HSE06 run on CrSiTeO8 [C2221] finished: calculated energy band gap = 3.5 eV
HSE06 run on I₂Sn₂Te [No. 166] finished: calculated energy band gap = 1.3 eV